{"compound": "TiPdSi", "space_group": "Pnma", "system": "r2SCAN structure, axes b < a < c", "method": "r²SCAN + SOC", "resistivity–mean free path product for transport along a, constant-λ approximation [×10⁻¹⁶ Ω m²]": 125, "(ρ₀λ)_b, constant mean free path [×10⁻¹⁶ Ω m²]": 90.8, "c-axis ρ₀λ figure of merit in the constant-mean-free-path approximation [×10⁻¹⁶ Ω m²]": 115, "resistivity times electron mean free path (same λ for all states, from the directional mean of the conductivity) [×10⁻¹⁶ Ω m²]": 108}
{"compound": "amorphous InGaZnO_x (In/Ga/Zn molar ratio 1/1/2)", "system": "O atom (neighbours Ga at 1.81 Å (which has 3 O), Zn at 1.99 Å (4 O), In at 2.10 Å (6 O); 2.8 Å from the defect) at an O vacancy (charge +1; the missing O was bonded to 2 Ga and 1 Zn; nearest metals Ga at 1.5 Å, Ga at 1.8 Å, Zn at 2.0 Å, In at 3.2 Å and Zn at 3.2 Å)", "method": "DFT (r2SCAN)", "remark": "not checked against measurements; a learned potential made the glass; the structure isn't a minimum in HSE06; this form is never the stable one in HSE06", "one-third of the trace of the ¹⁷O hyperfine tensor [MHz]": -21.7, "smallest-magnitude principal value of the ¹⁷O hyperfine tensor [MHz]": -10.1, "intermediate-magnitude principal value of the ¹⁷O hyperfine tensor [MHz]": -10.8, "largest-magnitude principal value of the ¹⁷O hyperfine tensor [MHz]": -44.2}